Simulation summary

formula, space group, theory, K_0 [GPa]
Sr2CrSnO6, P4/mmm, r²SCAN+U, 175
tetragonal HgBeSe2, P-4m2, r²SCAN, 63
tetragonal Ba2AuGa3Al4, P-4m2, r²SCAN, 59
cubic Zr3Ta3N, Fd-3m, r²SCAN, 160
orthorhombic La4As3P, Cmmm, r²SCAN+rVV10, 73
hexagonal SrCo2Ga9, P6/mmm, r²SCAN, 87
VSb3(PO4)6, R3, r²SCAN+U, 71
triclinic Na6Cu9(PO4)8, P-1, r²SCAN, 67
hexagonal MgTa2N3, P63/mcm, r²SCAN, 295
tetragonal Dy2Mo2O7, I41/a, r²SCAN+U, 200
Y3Rh2Ga9, Immm, r²SCAN, 108
Ti3ZnIn, C2/m, r²SCAN, 103
triclinic Mn2IrS6, P-1, r²SCAN+rVV10, 42
triclinic C3H14FInN2O6P2, P-1, r²SCAN+rVV10, 31
tetragonal Mg4ZrPt5, P4/mmm, r²SCAN, 136
orthorhombic CaNi2Zn5, Immm, r²SCAN, 69